Simulation summary

| crystal | case | functional | remark | In 1s BE shift (initial state only) vs. mean In BE of the defect-free film [eV] | In 1s binding energy shift in the initial-state approximation, relative to the same atom without the defect [eV] |
|---|---|---|---|---|---|
| amorphous In-Ga-O with In:Ga = 1:1 | In atom (bonded to 6 O; 3.83 Å from the defect) at an O vacancy holding one H (charge +1; as H on metal; the missing O was bonded to 1 In and 2 Ga; nearest metals Ga at 1.6 Å, In at 2.2 Å, Ga at 2.8 Å, In at 3.4 Å and Ga at 3.6 Å) | r²SCAN | not checked against measurements; a learned potential made the glass; includes a lasting rearrangement of the glass; without the cell's charged background, about 0.2 eV higher per unit of positive charge; with the core hole its sign may differ | 0.33 | 0.11 |
| InGaZnO4 with an amorphous structure | In atom (neighbours O at 2.02, 2.07, 2.22 and 2.22 Å; H at 1.74 Å; nearest metal Ga at 3.00 Å; 1.74 Å from the defect) at an O vacancy holding one H (charge -1; as H on metal; the missing O was bonded to 3 In; nearest metals In at 1.7 Å, In at 1.8 Å, In at 2.2 Å, Zn at 3.1 Å and In at 3.2 Å) | r²SCAN | not checked against measurements; a learned potential made the glass; it may ionize in a larger cell; metals trap two of the electrons, and in HSE06 such forms are almost never as stable as charge +1; without the cell's charged background, about 0.2 eV higher per unit of positive charge; with the core hole its sign may differ | -0.40 | 0.14 |
| amorphous In-Zn-O with In:Zn = 1:1 | In atom (with a share of the trapped electrons; neighbours O at 2.14, 2.15 and 2.21 Å; nearest metal Zn at 2.75 Å; 3.14 Å from the defect) at interstitial H (charge -1; as a hydroxyl; nearest metals Zn at 2.5 Å, Zn at 2.7 Å, In at 2.8 Å, In at 2.8 Å and In at 3.0 Å) | r²SCAN | not checked against measurements; a learned potential made the glass; it may ionize in a larger cell; metals trap two of the electrons, and in HSE06 such forms are almost never as stable as charge +1; without the cell's charged background, about 0.2 eV higher per unit of positive charge; with the core hole its sign may differ | 0.54 | 0.12 |
| amorphous In-Zn-O with In:Zn = 2:1 | In atom (bonded to 6 O; 2.64 Å from the defect) at interstitial H (charge +1; as a hydroxyl; nearest metals Zn at 2.4 Å, In at 2.5 Å, In at 2.6 Å, In at 2.7 Å and Zn at 2.8 Å) | r²SCAN | not checked against measurements; a learned potential made the glass; without the cell's charged background, about 0.2 eV higher per unit of positive charge; with the core hole its sign may differ | 0.02 | 0.33 |